1. monoclinic CsKO in C2/m, #12: PBEsol (remark: without LO-TO splitting) maximum zone-center phonon frequency (no LO-TO splitting) 300 cm^-1
2. monoclinic Pt3Pd2Ga in C2/m, #12: PET-MAD-S 1.6 (machine-learned potential) (remark: without LO-TO splitting) maximum zone-center phonon frequency (no LO-TO splitting) 247 cm^-1
3. orthorhombic LaAuS2 in Pmma, #51: PBEsol (remark: without LO-TO splitting) maximum zone-center phonon frequency (no LO-TO splitting) 339 cm^-1
4. orthorhombic In5PAs4 in Imm2, #44: PBEsol (remark: without LO-TO splitting) maximum zone-center phonon frequency (no LO-TO splitting) 310 cm^-1
5. Nb5Mn4Ru in P4/mmm: r2SCAN (remark: without LO-TO splitting) maximum zone-center phonon frequency (no LO-TO splitting) 286 cm^-1
6. orthorhombic Ti3S in Cmcm, #63: PET-MAD-S 1.6 (machine-learned potential) (remark: without LO-TO splitting) maximum zone-center phonon frequency (no LO-TO splitting) 380 cm^-1
7. tetragonal TaMnPt2 in I4/mmm, #139: PET-OMat-S (machine-learned potential) (remark: without LO-TO splitting) maximum zone-center phonon frequency (no LO-TO splitting) 214 cm^-1
8. rhombohedral Ta2Mo3 in R-3m, #166: EAM (force field) (remark: without LO-TO splitting) maximum zone-center phonon frequency (no LO-TO splitting) 237 cm^-1
9. ScPt2Zn in P4/mmm: PET-OMAD-S (machine-learned potential) (remark: without LO-TO splitting) maximum zone-center phonon frequency (no LO-TO splitting) 290 cm^-1
10. Ra2SrPtO6 in Fm-3m: PBEsol (remark: without LO-TO splitting) maximum zone-center phonon frequency (no LO-TO splitting) 717 cm^-1
11. monoclinic YAu8Al2 in C2/m, #12: PET-OMAD-S (machine-learned potential) (remark: without LO-TO splitting) maximum zone-center phonon frequency (no LO-TO splitting) 270 cm^-1
12. Hf3ZrRh2 in P4/mmm: PET-OMAD-S (machine-learned potential) (remark: without LO-TO splitting) maximum zone-center phonon frequency (no LO-TO splitting) 185 cm^-1
13. cubic TiNbMnRu in F-43m, #216: PET-OMat-S (machine-learned potential) (remark: without LO-TO splitting) maximum zone-center phonon frequency (no LO-TO splitting) 254 cm^-1
14. orthorhombic TiPt5 in Cmmm, #65: MEAM (force field) (remark: without LO-TO splitting) maximum zone-center phonon frequency (no LO-TO splitting) 297 cm^-1
15. Zr4NiGa in I422: PBEsol (remark: without LO-TO splitting) maximum zone-center phonon frequency (no LO-TO splitting) 249 cm^-1
16. monoclinic Pt2Pd2Ni5 in C2/m, #12: PET-OMat-S (machine-learned potential) (remark: without LO-TO splitting) maximum zone-center phonon frequency (no LO-TO splitting) 242 cm^-1
17. monoclinic ZnInGa in C2/m, #12: PBEsol (remark: without LO-TO splitting) maximum zone-center phonon frequency (no LO-TO splitting) 188 cm^-1
18. monoclinic Fr2Na3Br5 in C2/m, #12: PET-MAD-S 1.6 (machine-learned potential) (remark: without LO-TO splitting) maximum zone-center phonon frequency (no LO-TO splitting) 161 cm^-1
19. tetragonal Mg2SeTe in P4/mmm, #123: SevenNet-0 (machine-learned potential) (remark: without LO-TO splitting) maximum zone-center phonon frequency (no LO-TO splitting) 212 cm^-1
20. ScZrIrAg in F-43m: PET-MAD-S 1.6 (machine-learned potential) (remark: without LO-TO splitting) maximum zone-center phonon frequency (no LO-TO splitting) 224 cm^-1
21. monoclinic K2HgCl4 in C2/m, #12: PBEsol (remark: without LO-TO splitting) maximum zone-center phonon frequency (no LO-TO splitting) 261 cm^-1
22. monoclinic Pb5SnTe6 in C2/m, #12: PET-OMat-S (machine-learned potential) (remark: without LO-TO splitting) maximum zone-center phonon frequency (no LO-TO splitting) 101 cm^-1
23. monoclinic Y2FeC2 in C2/m, #12: MACE-MPA-0 (machine-learned potential) (remark: without LO-TO splitting) maximum zone-center phonon frequency (no LO-TO splitting) 652 cm^-1
24. monoclinic Y2IrSi2 in C2/m, #12: PET-OMAD-S (machine-learned potential) (remark: without LO-TO splitting) maximum zone-center phonon frequency (no LO-TO splitting) 371 cm^-1
25. tetragonal PdAu4Ag4 in I4/mmm, #139: EAM (force field) (remark: without LO-TO splitting) maximum zone-center phonon frequency (no LO-TO splitting) 156 cm^-1
26. monoclinic Mn2Ag2AsS6 in C2/m, #12: PET-OMat-S (machine-learned potential) (remark: not the ground state; without LO-TO splitting) maximum zone-center phonon frequency (no LO-TO splitting) 379 cm^-1
27. hexagonal Ti4AlC2S in P-6m2, #187: PBEsol (remark: without LO-TO splitting) maximum zone-center phonon frequency (no LO-TO splitting) 648 cm^-1
28. tetragonal Ir3Co4 in I4/mmm, #139: PET-OMat-S (machine-learned potential) (remark: without LO-TO splitting) maximum zone-center phonon frequency (no LO-TO splitting) 247 cm^-1
29. rhombohedral CdHg2Zn2Se5 in R3m, #160: PBEsol (remark: without LO-TO splitting) maximum zone-center phonon frequency (no LO-TO splitting) 221 cm^-1
30. Ir6NiGa5 in Immm: r2SCAN (remark: doubtful; without LO-TO splitting) maximum zone-center phonon frequency (no LO-TO splitting) 242 cm^-1
31. monoclinic Mo2S2SeTe in C2/m, #12: rVV10 (remark: without LO-TO splitting) maximum zone-center phonon frequency (no LO-TO splitting) 401 cm^-1
32. FeSn4 in P4/mcc: PBEsol (remark: without LO-TO splitting) maximum zone-center phonon frequency (no LO-TO splitting) 259 cm^-1